Computed values

Task: estimate the DFT-LDA result for wz-GaN:Be,Si with 4.17% Be and 4.17% Si as percentages of all cation sites (0 GPa, Ga44Be2Si2N48 quasirandom supercell, single configuration) (remark: the same calculation in r2SCAN+rVV10 missed its lab check).
Answer: ordinary component of the high-frequency dielectric tensor, E ⊥ c 5.55 and optical dielectric constant along the c-axis 5.73

Q: What does r²SCAN+rVV10 give for Cr-doped wurtzite GaN with Cr on 8.33% of cation sites (0 GPa, Ga44Cr4N48 quasirandom supercell, single configuration) (remark: this method missed its lab check; the gap is narrow, which makes responses unsure)?
A: The ordinary component of the high-frequency dielectric tensor, E ⊥ c is 6.14 and the optical dielectric constant along the c-axis is 6.51.